Computed values

Within r2SCAN meta-GGA, ScHf4Ti4N11 [P-1] is found to have a bulk modulus of 214 GPa. K₂NaSc₉In₆Se₁₈ [Cmcm, orthorhombic] was studied in r²SCAN+rVV10, where its bulk modulus equals 47 GPa. BaZn₂(AsO₄)₂ [R3̄, rhombohedral] was studied in r2SCAN meta-GGA, where its bulk modulus equals 67 GPa. Au₂Al₃Ge (gold aluminum germanide) [Pn3̄m, cubic] was studied in r2SCAN meta-GGA, where its bulk modulus equals 109 GPa. Ti5Ru8Ge3 [Pm-3m] was studied in r2SCAN meta-GGA, where its bulk modulus equals 243 GPa. Within r2SCAN meta-GGA, RhTi₃V₄S₁₄ (rhodium titanium vanadium sulfide) [P3, trigonal] is found to have a bulk modulus of 58 GPa. Within r2SCAN meta-GGA, BiRh₂Te₃ (bismuth rhodium telluride) [P2₁/m, monoclinic] is found to have a bulk modulus of 75 GPa. Within r²SCAN+rVV10, Hf₂CS₂ [P3̄m1, trigonal] is found to have a bulk modulus of 61 GPa. Within r2SCAN meta-GGA, VMo3C3 [Pm-3m] is found to have a bulk modulus of 323 GPa. Cu₉O₈(O₂) [P1̄, triclinic] was studied in r²SCAN+U+rVV10, where its bulk modulus equals 138 GPa. Within r2SCAN meta-GGA, NiPt2InSb2 [P63/mmc] is found to have a bulk modulus of 134 GPa. CdTe (cadmium telluride) was studied in r2SCAN meta-GGA, where its bulk modulus equals 40 GPa. As measured, it has a bulk modulus of 42.5 GPa (zincblende, ultrasonic). Chevrel-phase Mo₃S₄ was studied in r2SCAN meta-GGA, where its bulk modulus equals 70 GPa. Within r²SCAN+rVV10, HoAlTeO₆ [P312, trigonal] is found to have a bulk modulus of 175 GPa. AgMn₂InTe₄ (silver manganese indium telluride) [I4̄2m, tetragonal] was studied in r²SCAN+rVV10, where its bulk modulus equals 43 GPa. Within r2SCAN meta-GGA, Ti₈CrB₁₈ (titanium chromium boride) [P6/mmm, hexagonal] is found to have a bulk modulus of 254 GPa.